According to DD-RSH-CAM, MgHgO2 in R-3m (-1% uniaxial strain along [1-100]) has a theoretical lowest direct bandgap of 4.647 eV.
At the r²SCAN level, Sc4La3BiO12 in P1 (-2% biaxial strain in the (001) plane) shows a theoretical lowest direct bandgap of 3.857 eV.